Boltzmann equation in r²SCAN, with Hf's mass set to 91.2 gives SrHfP2 (R-3m) (temperature: 350, mass of: Hf, mass: 91.2) a mean relative phonon linewidth at 350 K (BTE, r2SCAN, one element's mass changed) of 0.99 %, an off-diagonal share of the phonon thermal conductivity at 350 K from r2SCAN Boltzmann transport with one atomic species assigned a different mass of 1.16 %, a r2SCAN BTE 4ph share of heat-carrying phonon scattering at T = 350 K with mass substitution on one element of 7.7 % and a mean free path above which phonons carry half of the heat at 350 K (Boltzmann transport equation, r²SCAN, altered mass for one element) of 27.7 nm.
DFT-r2SCAN predicts that In2CuLiSe4 (I-4) has a net magnetic moment μ of 0.00 μB/atom.
DFT-r2SCAN gives Zn4MgTe5 (I-4) a G-modulus of 22 GPa and a tensile modulus of 57 GPa.
DFT-r2SCAN predicts that ternary skutterudite Rh2Ge3S3 (R-3) has a κ_L along a at room temperature (BTE, r2SCAN) of 12.36 W m-1 K-1, a component of the lattice thermal conductivity tensor along b at room temperature (DFT-r2SCAN, BTE) of 12.36 W m-1 K-1, a c-axis lattice thermal conductivity at room temperature from the Boltzmann transport equation with r2SCAN of 12.64 W m-1 K-1, a phonon mean free path at which the normalized cumulative κ_L reaches 0.5 (BTE with r2SCAN, T = 300 K) of 194.1 nm, an isotropic average of the lattice thermal conductivity tensor at room temperature without isotopic disorder (phonon Boltzmann equation, r2SCAN meta-GGA) of 12.64 W m-1 K-1 and a four-phonon scattering rate of heat-carrying phonons normalized to their total rate at room temperature (Boltzmann equation, r2SCAN functional) of 2.0 %.
DFT-r2SCAN gives CoMnB (101) (Fmmm) a WF of 4.15 eV.
Meep, on r²SCAN with the gap of HSE06 predicts that double perovskite IrCuSr2O6 has a contrast for dense lines and spaces on the mask of 99.6 % and a mask-induced best-focus difference between two pitches of 6.4 nm.
DFT-r2SCAN gives Sc3As2S (P-3m1) a density of 4.47 g cm⁻³, an energy relative to the most stable decomposition products of 11 meV/atom, an E_coh of 5.24 eV atom⁻¹ and a density of states at the Fermi energy of 0.29 per eV per atom.
r²SCAN, with independent particles gives Tm3InN (Pm-3m) a film k at 365 nm of 2.51 and a film refractive index at 365 nm of 2.07.